Calculated properties

crystal  space group  method  energy of formation [eV/atom]
AsO4Ta  Pnna, No. 52  MACE-MPA-0+D3(BJ) (machine-learned potential)  -2.3
AlB3N2P2  P3m1  rev-vdW-DF2  -0.1